First-principles data

Formula & Case & Method & Remark & Segregation energy from the film's middle (negative if favorable) [eV per Ba] \\
\hline
a free-standing (101) film of 6 cation layers cut from tetragonal (P42/nmc) HfO2 & indexed on a 3.6 × 3.6 × 5.2 Å cell, bare, doped with 1 Ba for Hf and 1 O vacancy per 45 Å² cell, dopants in the second cation layer & r²SCAN on r²SCAN+rVV10 geometries & the same calculation in r2SCAN+rVV10 missed its lab check; the doped film is only metastable; includes the doped film's leaving its phase with the dopants in the middle & 0.051 \\